Calculated properties

rhombohedral HfW2C2 (R-3m) was studied in DFT-PBEsol, where its average volume per atom equals 12.2 A^3/atom.

Within DFT-PBEsol, orthorhombic MoPtGa (Cmmm) (under uniaxial strain of +2% in the [100] direction) is found to have an average volume per atom of 15.0 A^3/atom.

Within DFT-PBEsol, monoclinic K2NiPbO4 (P2/m) ((100)-layered antiferromagnetic order) is found to have an average volume per atom of 13.8 A^3/atom.

monoclinic LiZnFeO3 (C2) was studied in DFT-PBEsol (remark: doubtful: it relaxed to a cell whose proportions differ from the given one's by over 8%), where its average volume per atom equals 9.1 A^3/atom.

tetragonal MnCoZn2 (P4/mmm) was studied in DFT (r2SCAN), where its average volume per atom equals 12.8 A^3/atom.

Within r2SCAN+SOC, rhombohedral Ta4C3P (R-3m) is found to have an average volume per atom of 12.3 A^3/atom.

monoclinic LaY3Co2In2 (Cm) ((001)-plane biaxial strain: +1%) was studied in DFT-PBEsol, where its average volume per atom equals 23.8 A^3/atom.

monoclinic Ta5Ru (C2/m) ((001)-plane biaxial strain: -1%) was studied in DFT (r2SCAN), where its average volume per atom equals 17.0 A^3/atom.

trigonal Yb6O6SeS2 (P-31m) was studied in MACE-MPA-0 (machine-learned potential) (remark: doubtful: it relaxed to a cell whose proportions differ from the given one's by over 8%), where its average volume per atom equals 18.4 A^3/atom.

Within MACE-MPA-0 (machine-learned potential), orthorhombic NbIr2Co (Cmcm) is found to have an average volume per atom of 14.2 A^3/atom.

trigonal MgHg5S2Te4 (P3m1) ((0001)-plane biaxial strain: +2.4%) was studied in DFT (r2SCAN), where its average volume per atom equals 32.9 A^3/atom.

rhombohedral AgIn (R-3m) was studied in PET-OMAD-S (machine-learned potential), where its average volume per atom equals 19.9 A^3/atom.